* rhombohedral Rb2K4CdP2Te (R-3m, #166): HSE06, on r2SCAN's cells rate of change of the HSE06 band gap with pressure 140 meV per GPa, derivative of the HSE06 energy gap with respect to ln V -2.25 eV